Simulation summary

1. tetragonal Zr₃Al₂ [No. 136], (100) surface, 15.2 Å slab: HSE density of states N(E) averaged over approximately E_F ± 0.2 eV 0.840 states/eV per atom